Computed values

## HfTiGe2Si2 (space group C2), (100) surface, 4.4 Å film
PBE results
surface energy σ: 1.25 J/m2

## MnBi2S2Te2 (space group R3m), sheet, 1 layer
rev-vdW-DF2 results
average nearest-neighbour interatomic distance: 2.816 Å
vertical distance between the top and bottom atoms: 10.23 Å
length of lattice vector a: 4.104 Å